PBEsol run on Hf3ZrO8 (space group P-42m), (001) plane strained biaxially by -3.6% finished: ΔE vs. the undeformed cell = 57.62 meV per atom, mean in-plane stress σ∥ (positive = tensile) = -24.27 GPa
revPBE run on β-stannous sulfide finished: electron band mass = 0.21 mₑ; vs lab value: SnS (orthorhombic, Pnma): electron mass = 0.45 m_e (density-of-states)
revPBE run on TiPdNi2Si4 (space group Pm) finished: volume per atom = 14.1 Å³ per atom
PET-OMat-S (machine-learned potential) run on VNb2MoSi8 (space group P4/mmm) finished: frequency of the lowest Γ-point optical mode (negative values denote imaginary frequencies) = 103.7 cm^-1
PBEsol run on Ge2Sb2STe4 (space group Cm) finished: volume per atom = 28.8 Å³ per atom
PBEsol run on GeSiO4 (space group F-43m) finished: crystallographic density Dx = 2.412 g/cm3, average nearest-neighbor distance = 1.628 Å, lattice parameter a = 7.684 Å, average nearest-neighbor distance at the 4-coordinate Ge site = 1.716 Å
rev-vdW-DF2 run on SnHg3Se3Te (space group P4mm) finished: crystallographic density Dx = 8.716 g/cm3, average nearest-neighbor distance = 2.849 Å, lattice parameter a = 4.171 Å, c lattice constant = 11.88 Å, average nearest-neighbor distance at the 3-coordinate Hg site = 2.917 Å
PBE run on ScCdInO4 (space group Imma), uniaxially strained by +3% along [100], zero transverse strain finished: hole effective mass mh* harmonically averaged over directions = 2.054 mₑ, ΔE vs. the undeformed cell = 7.611 meV per atom, applied uniaxial stress (σ > 0 for tension) = 5.965 GPa
r²SCAN run on NaInTe2 (space group I4/mcm) finished: formation energy per atom = -0.75 eV per atom
PET-OMat-S (machine-learned potential) run on RuPtPdNi (space group Pmmm) (remark: without LO-TO splitting) finished: highest phonon wavenumber at q = 0 (without LO–TO splitting) = 216 cm^-1
PBEsol run on CdMg2ZnO4 (space group Amm2), (001) plane strained biaxially by +1.2% finished: theoretical band gap = 1.46 eV
PET-OMAD-S+D3(BJ) (machine-learned potential) run on Mg5S4Te (space group R3m) finished: arithmetic mean of the Voigt and Reuss shear moduli = 15.26 GPa, E_Hill = 41.83 GPa, C11 = 79.38 GPa, C12 = 44.52 GPa, C13 = 37.80 GPa, C33 = 84.18 GPa
SevenNet-l3i5 (machine-learned potential) run on Mg3Ag4In (space group R-3m), (0001) plane strained biaxially by +1% finished: volume per atom = 19.2 Å³ per atom
GFN1-xTB (tight binding) run on Ga7AlN2As6 (space group R3) (remark: without LO-TO splitting) finished: highest phonon wavenumber at q = 0 (without LO–TO splitting) = 438 cm^-1
PBEsol run on HfTiSiGeTe8, sheet (remark: doubtful) finished: conduction band minimum below the vacuum level = 4.01 eV
revTPSS run on PdNi6Al (space group P4/mmm) finished: DOS within ~0.2 eV of EF = 1.161 states/eV per atom, spin polarization near EF = -58.45 %, max. atomic spin moment ms = 0.502 μ_B
RPBE run on elemental phosphorus, sheet, uniaxial strain εxx = +1.6%, x ∥ shortest lattice vector finished: valence band maximum below the vacuum level = 5.02 eV
r²SCAN run on HfTi2V2N5 (space group R-3m), +1.6% axial strain in the [0001] direction finished: lattice parameter a = 3.013 Å, c lattice constant = 36.89 Å, crystallographic density Dx = 7.661 g/cm3, average nearest-neighbor distance = 2.117 Å, shortest bond length from Hf to its first coordination sphere = 2.184 Å, maximum first-shell bond length around hafnium = 2.184 Å
GFN1-xTB (tight binding) run on SiGe (space group C2/c), 0.5 GPa finished: theoretical band gap = 0.30 eV; vs lab value: Si0.5Ge0.5 (alloy, amorphous): optical gap = 1.45 eV (film, hydrogenated a-Si,Ge:H, about 50 at.% Ge, glow discharge, Tauc plot)
WC run on BiNbSi2 (space group P63mc) finished: theoretical band gap = 0.00 eV
PBE run on Fe2CoPd5 (space group P4/mmm) finished: theoretical band gap = 0.00 eV
PBEsol run on Ba2TiTaO6 (space group P4/mmm) finished: B0 = 182 GPa
PET-OMat-S (machine-learned potential) run on IrSn2 (space group Fm-3m) finished: frequency of the lowest Γ-point optical mode (negative values denote imaginary frequencies) = 134.6 cm^-1
r²SCAN run on WMoSe6 (space group P4/mmm) finished: formation energy per atom = 0.17 eV per atom